First-principles data

DFT-HSE06 run on ordered In0.2Ga0.4Al0.4Sb (R3m) finished: calculated direct band gap = 0.766 eV
DFT-r2SCAN run on RhPdCuAl (F-43m), +2% biaxial strain in the (111) plane (remark: without LO-TO splitting) finished: highest-frequency Γ mode without LO–TO splitting = 302 1/cm
DFT-PBEsol run on LaAgW2O8 (I-4) finished: cell volume per atom = 13.7 Å3/atom
optB86b-vdW run on Hf3N2 (C2/m) finished: density of states N(E) averaged over approximately E_F ± 0.4 eV = 0.357 states/eV per atom
optB88-vdW run on kotulskite (PdTe) (P63/mmc) (remark: without LO-TO splitting) finished: highest-frequency Γ mode without LO–TO splitting = 155 1/cm
PET-OMat-S (machine-learned potential) run on Ga4NAs2Sb (I-42m) (remark: without LO-TO splitting) finished: highest-frequency Γ mode without LO–TO splitting = 494 1/cm
HSE06+D3 run on RuO4 (I-42m), P = 1.5 GPa finished: dilatation ΔV/V = -10.86 %
TM run on cubic TiC, [111] axis strained uniaxially by +1% finished: density of states N(E) averaged over approximately E_F ± 0.2 eV = 0.145 states/eV per atom, strain-induced change in total energy = 1.154 meV/atom, uniaxial stress σ (positive in tension) = 4.088 GPa
DFT (LDA) run on MgBe3Se4 (P-43m) finished: average electron effective mass = 0.40 m0
DFT-r2SCAN run on L12 TaRh3, [001] axis strained uniaxially by -2.4% (remark: without LO-TO splitting) finished: highest-frequency Γ mode without LO–TO splitting = 237 1/cm
DFT-PBEsol run on Ca2VO3 (Immm) finished: B_0 = 137 GPa
HSEsol run on Sc2HfCu2 (P-3m1), on the lattice of Sc2HfIr2 finished: density of states N(E) averaged over approximately E_F ± 0.2 eV = 0.450 states/eV per atom
DFT-PBEsol run on VRuFe4 (F-43m) (remark: doubtful) finished: E_f = -0.03 eV atom⁻¹
DFT-r2SCAN run on GeHf2Te3 (P-3m1) finished: density of states N(E) averaged over approximately E_F ± 0.2 eV = 0.646 states/eV per atom
BEEF-vdW run on AlZrZn2 (Amm2) finished: cell volume per atom = 17.5 Å3/atom
MACE-MPA-0 (machine-learned potential) run on ordered Hf1.5Ti0.5Pd (P4mm), (001) plane strained biaxially by -2.4% (remark: without LO-TO splitting) finished: highest-frequency Γ mode without LO–TO splitting = 240 1/cm